Computed values

the reactant complex of the gas-phase protolysis WBr5 + PH3 → W(PH2)Br4 + HBr, doublet | ωB97X-D3(BJ) | W-Br distance (bond that the reaction breaks): 2.46 Å | W-Br Mayer bond order (bond that the reaction breaks): 1.05 | H-P distance (bond that the reaction breaks): 1.40 Å | H-P Mayer bond order (bond that the reaction breaks): 0.95 | W-P distance (bond that the reaction forms): 2.54 Å | W-P Mayer bond order (bond that the reaction forms): 0.69